At the r²SCAN level, a neutral Cu vacancy (site 2 of 3) in Sr2Cu4AlGe3 (P-4m2) (30-atom cell) shows an average outward breathing displacement of the defect's nearest neighbours of 0.003 Å and a largest displacement magnitude among host-lattice atoms of 0.120 Å. At the r²SCAN level, Pd12AuSn3 (P4/mmm) shows a unit-cell parameter a of 4.002 Å and a c-axis lattice parameter of 15.89 Å.